Computed values

When Hf(NO3)4 adsorbed on amorphous SiO₂ with a methylated surface, used as a model of SiOCH, having 2.8 Si-CH₃ and 1.4 OH per square nanometer (1.45 nm² surface unit cell, gas-phase pressure of 10 Pa) is calculated with transition-state theory on r²SCAN+rVV10 (remark: not checked against measurements; one patch of a glass that a learned potential made; the slab may have a lower form), the log10(equilibrium coverage) of the molecularly adsorbed species at 250 °C, as a fraction of sites and with reactions neglected is -5.9.
We ran LAK on r²SCAN geometries on an In atom (neighbours O at 2.08, 2.09, 2.12, 2.19 and 2.33 Å; nearest metal Ga at 3.15 Å; 2.22 Å from the defect) at an O vacancy (charge +1; the missing O was bonded to 4 In; nearest metals In at 1.9 Å, In at 2.2 Å, In at 2.3 Å, In at 2.4 Å and Ga at 3.4 Å) in amorphous In-Ga-Zn-O (In:Ga:Zn = 3:1:2) (remark: not checked against measurements; a learned potential made the glass; it may ionize in a larger cell; the isotropic part lacks core polarization) and found that its isotropic hyperfine constant A_iso of ¹¹⁵In is 62.0 MHz, its ¹¹⁵In hyperfine interaction along the principal axis of weakest coupling is 55.0 MHz, its ¹¹⁵In hyperfine interaction along the principal axis of second-strongest coupling is 59.0 MHz and its largest-magnitude principal value of the ¹¹⁵In hyperfine tensor is 71.0 MHz.
We ran r²SCAN+rVV10 on the reaction Si-O + H2O → Si-OH + H-O of one molecule with one Si-O bond in amorphous CaMgSi₂O₆ network (one site selected for a low-lying product, d(Si–O) = 1.91 Å, attacked Si with 5 O neighbors, leaving O with 2 Si and 1 Mg, ∠ at O = 93° and 138° from this bond) (remark: this method missed its lab check on reaction energies; a learned potential made the glass; other bonds change too; the search is unsure in glasses with a metal) and found that its Δ_rE relative to the infinitely separated molecule and glass, negative if exoergic is -1.07 eV.
We ran ωB97M-V/SMD//B3LYP-D4 on the first transition state in the aqueous cleavage of the Si-Si bond of Si(OH)3-SiH3 (a cluster model of silicon) by HF2⁻ (2 further explicit waters, etchant at 1 mol/L, associative path; at this point: Si-F forms) and found that its Wiberg bond order (WBO) of the silicon–silicon bond to the leaving group is 0.89, its IAO net charge q(Si) of the central atom is 1.54 e, its intrinsic atomic orbital (IAO) charge of the departing silicon is 0.30 e and its Si-F Wiberg bond order (forming bond) is 0.20.
When an undercoordinated O with one Hf neighbor near the interface of amorphous HfO₂ on monolayer WSe₂ (at a depth of 1.3 Å in amorphous HfO₂ from interface 1) is calculated with TASK (remark: one site in one model; shallow levels aren't counted), the stable charge state across the band gap of monolayer WSe₂ is -1 e.
When the ligand transfer F* + AlCl(CH3)2 → Cl* + AlF(CH3)2, which hands Cl to a top In atom (originally bonded to 6 F) on (011̄2)-oriented InF₃ surface (A = 1.17 nm² per surface cell) is calculated with RPBE//r²SCAN+rVV10 (remark: not checked against measurements; other bonds change too), the net reaction energy including product desorption, relative to the separated reactants is -0.07 eV, the ΔE from separated reactants to adsorbed products, prior to desorption is -1.54 eV and the E_des(product) is 1.47 eV.
We ran ωB97M-V//ωB97X-D3(BJ) on the protonolysis reaction Rh(CH₂CHCH₂)(CO)₂(g) + N₂H₄(g) → Rh(NH₂NH)(CO)₂(g) + CH₃CHCH₂(g) (remark: this method missed its lab check on activation energies) and found that its 298 K activation enthalpy for the singlet channel measured from the separated-reactant asymptote is 78.4 kJ mol⁻¹.
We ran optB88-vdW//r²SCAN+rVV10 on the reaction N-H* + Hf(OtBu)4 → N-Hf(OtBu)3* + tBuOH (Hf(OtBu)4 = tetrakis(tert-butoxo)hafnium) at a full inhibitor layer of butanal (bound by butanal → C4H8O*; 0.9 per nm²) on amorphous Si3N4 with 4.3 NH2 and 4.3 NH per nm² (1.16 nm² cell) (remark: not checked against measurements; its edge-sharing tetrahedra may be unusually reactive; one patch of a glass that a learned potential made; the separated products may be too high; the slab has a lower form) and found that its energy of the separated products relative to the separated reactants is -0.79 eV.
When the nickel-containing Σ = 3 (112)[11̄0] symmetrical tilt boundary in face-centred cubic Cu (solute in place of Cu, solute density per area 1.6 nm⁻²) is calculated with LAK + Landauer transport (remark: the same calculation in r2SCAN missed its lab check on pure metals' clean boundaries; the solute hardly binds there; the solute's site lies off the boundary plane; may not be converged), the segregation-induced change in GB specific resistance is 0.017 fΩ m², the resistance–area product (RA) is 0.126 fΩ m², the mean reflection coefficient for electrons is 12.4 % and the specific Landauer conductance (per unit area) is 0.9848 ×10¹⁵ S/m².
We ran r²SCAN + SOC on ScPtIn in P6̄2m (r2SCAN-optimized geometry) and found that its ρ₀λ product along a (constant mean free path approximation) is 23.6 ×10⁻¹⁶ Ω m², its c-axis ρ₀λ figure of merit in the constant-mean-free-path approximation is 11.9 ×10⁻¹⁶ Ω m² and its resistivity times electron mean free path (same λ for all states, from the directional mean of the conductivity) is 17.8 ×10⁻¹⁶ Ω m².
We ran r²SCAN+rVV10 on interstitial P in 3R-MoS2 in R3m (remark: this charge state isn't settled) and found that its Bader charge on P for defect charge state q = +3 is 0.86 e, its Bader charge on P for defect charge state q = 0 is 0.30 e and its Bader charge on P for defect charge state q = -1 is 0.39 e.
We ran HSE06-D3//r²SCAN+rVV10 on acetic acid adsorbed on hydroxylated monoclinic HfO2(-111), with 2.3 terminal OH and 2.3 bridging OH per nm² (coverage 0.76 per nm², reacted: split into C2H3O2 (on Hf) and H (on O), 1 O-H bond opened) (remark: not checked against measurements; other products may be lower) and found that its energy change on reactive adsorption of the gas-phase molecule (negative if exothermic) is -2.42 eV.
We ran PBE0-D3(BJ)/SMD//B3LYP-D4 with no outer waters and a literature proton hydration energy on the deprotonation of aqueous [In(NH₃)₂(H₂O)₄]³⁺ to give [In(NH₃)₂(OH)(H₂O)₃]²⁺ and H⁺ (remark: the same calculation in ωB97M-V/SMD missed its lab check; the method's mean absolute error on like measurements is 4.1 log units) and found that its pK_a at 25 °C is 2.5.
We ran r²SCAN on r²SCAN+rVV10 geometries on a surface O atom (bonded to 3 Zr, and to Hf of the adsorbate; 0.5 Å below the adsorbate-free surface's top heavy atom) beside the adsorbed product of the step Hf(NEtMe)4 → Hf(NEtMe)3* + NEtMe* on bare monoclinic ZrO2(-111) (coverage 0.75 per nm²) (remark: the product may have lower forms) and found that its initial-state Bader charge of O (no core hole) is -1.37 e and its final-state Bader charge of O, including the core-hole charge is -0.84 e.
When an O atom (bonded to 1 In and 3 Zn; 3.07 Å from the defect) at an O vacancy (charge 0; the missing O was bonded to 1 In, 1 Ga and 1 Zn; nearest metals Ga at 1.7 Å, In at 1.8 Å, Zn at 2.5 Å, Zn at 3.3 Å and Zn at 3.5 Å) in amorphous In-Ga-Zn-O (In:Ga:Zn = 1:3:6) is calculated with LAK on r²SCAN geometries (remark: such values missed their lab check; a learned potential made the glass), the nuclear quadrupole coupling constant C_Q of ¹⁷O is -2.22 MHz.
When polar orthorhombic (Pca2_1) ZrO₂, Y on 3.12% of cation sites, Ga on 3.12% of cation sites, compensating O vacancies on 1.56% of O sites (fully relaxed (zero stress), one Zr₃₀YGaO₆₃ SQS realization, single ferroelectric domain, Voigt axes 1 ∥ long lattice vector and 3 ∥ P counted from fluorite) is calculated with r²SCAN+rVV10 (remark: not checked against measurements), the piezoelectric coefficient e33 is -1.35 C/m2, the piezoelectric coefficient e31 is -1.12 C/m2, the piezoelectric coefficient e32 is -1.68 C/m2, the piezoelectric coefficient e15 is -0.12 C/m2 and the piezoelectric coefficient e24 is 0.80 C/m2.
We ran ωB97M-V//ωB97X-D3(BJ) on the gas-phase dissociation B(iPr)Cl2⁻ → BCl2⁻ + iPr (remark: not checked against measurements) and found that its dissociation energy at 0 K is 2.91 eV.
We ran LC-ωPBE-D3(BJ)/SMD//B3LYP-D4 on the aqueous oxidation of the Ge-H bond of GeH(GeH3)F-H (a cluster model of germanium) by peracetic acid (3 further explicit waters, etchant at 1 mol/L, multistep oxidation) (remark: this method missed its lab check; no saddle was found, so a constrained structure stands in for it) and found that its ΔG_TS1 relative to the sum of the isolated reactants (Ge–O bond making, T = 25 °C) is 29.5 kJ mol⁻¹.
We ran optB88-vdW//rev-vdW-DF2 on Ir(211) with adsorbed CH₂C(O)CHCHCHCH (remark: the same calculation in rev-vdW-DF2 missed its lab check) and found that its reaction energy to form it from the gases CH₄, H₂O and H₂ is 4.29 eV.
We ran B2GP-PLYP-D3(BJ)//ωB97X-D3(BJ) on gaseous AlH2(NHtBu) (name: (tert-butylamido)dihydridoaluminium) (remark: not checked against measurements; the ion is at best metastable) and found that its AEA is -0.18 eV and its vertical detachment energy of the anion is 0.54 eV.
We ran r²SCAN on r²SCAN+rVV10 geometries on an N atom (bonded to 2 C and Sn, and to Ru of the surface; one of 2 alike) of intact adsorbed Sn(NMe2)4 on adsorbate-free Ru(0001) (at a coverage of 0.99/nm²) (remark: partly dissociated, with a bond stretched by over 18%; at best metastable, as a reacted form is lower) and found that its initial-state Bader charge of N (no core hole) is -1.16 e, its final-state Bader charge of N, including the core-hole charge is -1.17 e and its ΔN_Bader of the adsorbate (core-hole state minus ground state, overestimates charge transfer) is 0.72.
We ran B3LYP-D4/C-PCM on the first transition state in the aqueous cleavage of the Si-N bond of Si(OH)3-NHSi(OH)3 (a cluster model of silicon nitride) by water (3 further explicit waters, in pure water, associative path; at this point: Si-O forms) and found that its silicon–nitrogen separation along the bond to the leaving group is 1.857 Å, its modulus of the imaginary frequency ω_i is 119 cm-1, its incipient Si–O bond length is 2.398 Å and its entering group–reaction centre–leaving group angle is 178 deg.
When the dissociation of adsorbed CH₃NH into adsorbed CH₃N and H on Mo(110) is calculated with RPBE//rev-vdW-DF2, the activation barrier relative to the adsorbed reactant is 0.43 eV.
We ran DFT (r2SCAN) on Hf on Si's site paired with one Si vacancy in hafnium disilicide (HfSi₂) in Cmcm (remark: not checked against measurements) and found that its migration volume along b is 3.8 Å³, its attempt frequency for hops along the b axis (Vineyard theory) is 2.2 THz and its absolute value of the imaginary vibrational frequency of the transition state for the hop along b is 1.9 THz.